Simulation summary

formula  symmetry  functional  remark  result
Ti3V2Mo  Cmmm, No. 65  PET-OMat-S (machine-learned potential)  not the ground state  highest zone-center phonon frequency of the computed cell 251.5 cm-1
CsK3Ag4F12  P422  SevenNet-l3i5 (machine-learned potential)  -  highest zone-center phonon frequency of the computed cell 393.1 cm-1; ΔE_mix vs. I4/mcm CsAgF3 and I4/mcm KAgF3 -0.611 meV per atom
Pt16BiSb  C2/m, No. 12  GFN1-xTB (tight binding)  -  highest zone-center phonon frequency of the computed cell 170.1 cm-1
Ba4HfSn2RuO12  R-3m  MACE-MPA-0 (machine-learned potential)  -  highest zone-center phonon frequency of the computed cell 781.3 cm-1; ΔE_mix vs. R-3m Ba4HfRu3O12 and R-3m Ba4HfSn3O12 -7.315 meV per atom
KNa2GaH6  Fm-3m, No. 225  PBEsol  -  highest zone-center phonon frequency of the computed cell 1615 cm-1
Ge5Se3S3  Cm  PET-OMat-S (machine-learned potential)  -  highest zone-center phonon frequency of the computed cell 271.1 cm-1; ΔE_mix vs. C2/m Ge5Se6 and C2/m Ge5S6 0.097 meV per atom
Mg5InGa2  C222, No. 21  MACE-MPA-0 (machine-learned potential)  -  highest zone-center phonon frequency of the computed cell 237.0 cm-1; ΔE_mix vs. I4/mmm In3Ga and I4/mmm Mg3Ga -18.25 meV per atom
Pb3SeSTe  C2/c, No. 15  PET-OMAD-S (machine-learned potential)  -  highest zone-center phonon frequency of the computed cell 170.4 cm-1; ΔE_mix vs. Immm Pb3S2Te and Immm Pb3Se2Te 1.794 meV per atom
AgAu2Sn  Cmc21  PET-OMat-S (machine-learned potential)  -  highest zone-center phonon frequency of the computed cell 137.8 cm-1
Ba2CaTi3F18  Immm  PET-MAD-S 1.6 (machine-learned potential)  -  highest zone-center phonon frequency of the computed cell 646.0 cm-1; ΔE_mix vs. Fm-3m BaTiF6 and Fm-3m CaTiF6 12.40 meV per atom
Pb2Ta2O7  C2/m  SevenNet-l3i5 (machine-learned potential)  -  highest zone-center phonon frequency of the computed cell 820.8 cm-1
K4Ag3AuC8  Fmmm, No. 69  SevenNet-0 (machine-learned potential)  -  highest zone-center phonon frequency of the computed cell 1986 cm-1; ΔE_mix vs. P42/mmc KAgC2 and P42/mmc KAuC2 -0.254 meV per atom